monoclinic ordered NbAl0.5Ga0.5 (space group P2/c, monoclinic) (m/n superlattice, m = 2, n = 2) was studied in r²SCAN, where its avg. distance from Ga to its 9 NNs equals 2.691 angstrom and its avg. distance from Al to its 9 NNs equals 2.687 angstrom.

Within GGA-PBEsol, monoclinic Ti4CrWAl2Ga2 (space group Pm, monoclinic) (m/n superlattice, m = 4, n = 4) is found to have an avg. distance from Ga to its 9 NNs of 2.620 angstrom and an avg. distance from Al to its 9 NNs of 2.650 angstrom.